Computed values

In2Ga2SbP3 (space group Cmm2) by WC → volume 25 Å³/atom
TaNbS4, sheet by GGA-PBEsol (remark: doubtful: the cell and its end members may not have kept one structure) → energy of mixing from TaS2 and NbS2 as such sheets -2.372 meV/atom
alpha-tellurium dioxide, neutral tellurium-site vacancy, in the tellurium-rich limit, using a cell of 24 atoms by GGA-PBE (remark: doubtful: it includes the strain energy of another functional's geometry) → formation energy 5.7 eV
FeNi4 (space group No. 12), (100) surface, film thickness 10.8 Å by optB88-vdW → density of states within about 0.2 eV of the Fermi level 1.337 states/eV per atom, spin polarisation near the Fermi level -75.34 %, largest spin moment on one atom 2.841 μB
N3NbTa2 (space group No. 143), substitutional tungsten impurity at the niobium site (3-fold site), 1 out of 6 by GGA-PBEsol → lattice constant a 5.180 Å, lattice constant c 5.780 Å, mean distance from the doped site to its 3 nearest neighbours 2.004 Å, change in volume per atom -0.255 %
TaVN2 (space group P-6m2), (11-20) surface, 7.1 Å film by GGA-PBEsol (remark: doubtful) → largest spin moment on one atom 0.694 μB
calcite (calcium carbonate) by r²SCAN → mean electronic relative permittivity 2.625, long-wavelength refractive index (mean over directions) 1.620, birefringence (extraordinary less ordinary index) -0.171 [lab value: electronic permittivity = 2.182 (calcite, along c, extrapolated from visible refractive index, refractive index dispersion), refractive index = 1.59 (powder, mean index), size of the birefringence = 0.17 (calcite, visible)]
Hf3O8Ti (space group No. 71) by GGA-PBEsol → volume 12 Å³/atom
AgW3 (space group No. 221) by EAM (force field) → volume 18 Å³/atom
beta-AlGaO3, (100) surface, film thickness 17.5 Å by GGA-PBE → electron affinity 3.7 eV
CuO2Sn (space group No. 99) by MACE-MPA-0 (machine-learned potential) (remark: doubtful: it includes the strain energy of another functional's geometry) → formation energy -0.9 eV/atom
strontium thioaluminate (space group No. 66) by PET-OMat-S+D3(BJ) (machine-learned potential) → volume 23 Å³/atom
CoPtSi2 (space group No. 31) by GGA-PBE → density of states within about 0.4 eV of the Fermi level 0.248 states/eV per atom
η-Hf3N2 (space group R-3m), neutral N interstitial, 35-atom cell, N-rich by r²SCAN (remark: doubtful) → formation energy -3.3 eV
barium zirconium sulfide (space group No. 156), (11-20) surface, film thickness 8.9 Å by GGA-PBEsol → mean distance to the nearest neighbour 2.556 Å, distance between the film's outermost nuclei 8.077 Å, shortest distance between two atoms 2.373 Å
BiS3Sb (space group No. 160), ultrathin sheet, 1 monolayer by DFT-LDA → cleavage energy 0.3 J/m2
sodium tetraselenophosphate (space group No. 114) by GGA-PBE → volume 25 Å³/atom
La3O6Sc (space group No. 146) by HSE → computed band gap 5.5 eV
NiTa6Zn (space group No. 200), substitutional cadmium impurity at the zinc site, 1 out of 4 by optB88-vdW (remark: doubtful) → density of states within about 0.4 eV of the Fermi level 1.051 states/eV per atom
NbS3SeW (space group No. 1) by rVV10 → density of states within about 0.4 eV of the Fermi level 0.499 states/eV per atom
Cd2SSe (space group No. 115) by GGA-PBEsol → computed widest gap near the Fermi level 0.650 eV, computed gap between filled and empty levels 0.650 eV
InGa4AlN6 (space group P3m1), P substituting for N (site 5 of 6), 1 in 24 by GGA-PBE → lattice constant a 3.288 Å, lattice constant c 16.17 Å, mean distance from the doped site to its 4 nearest neighbours 2.212 Å, change in volume per atom 2.845 %
BiGaO3 (space group No. 12), (001) surface, film thickness 20.7 Å by HSE06@PBE → computed smallest direct gap 3.025 eV
W4As3Te2I3 (space group Pm) by PBE+D3(BJ) → computed band gap 0.0 eV
lutetium trifluoride (space group No. 164), (11-20) surface, film thickness 5.8 Å by WC → electron affinity 1.3 eV
Al4NAs3 (space group I-42m) by r²SCAN → electron effective mass 0.20 m_e
rhombohedral perovskite caesium germanium chloride, (11-20) surface, film thickness 3.9 Å by GGA-PBE → electron affinity 2.4 eV
Ge2O8SiZr (space group No. 65), (100) surface, film thickness 9.3 Å by HSE06@PBE → electron affinity 5.4 eV
Al2InN6Sc3 (space group No. 156), neutral aluminum-site vacancy (site 2 of 2), 48-atom supercell by GGA-PBEsol → mean outward shift of the defect site's first shell of neighbours 0.132 Å, largest shift of a host atom 0.159 Å
Mo2S6W (space group No. 8), ultrathin sheet, layer count 2 by MACE-MPA-0+D3(BJ) (machine-learned potential) → cleavage energy 0.5 J/m2
elemental silver, neutral interstitial carbon atom, 27-atom supercell by GGA-PBE → largest shift of a host atom 0.097 Å
B27 titanium monosilicide, (100) surface, film thickness 6.5 Å by PET-MAD-S 1.6 (machine-learned potential) → surface energy 2.7 J/m2